DFT results

When interstitial C at the Σ5 (210)[001] symmetric tilt grain boundary in L12 Al3Sc (most stable interstitial site, one solute atom per 1.12 nm²) is calculated with r²SCAN (remark: not checked against measurements), the segregation energy from an interstitial site in bulk Al3Sc (negative if bound) is -0.41 eV.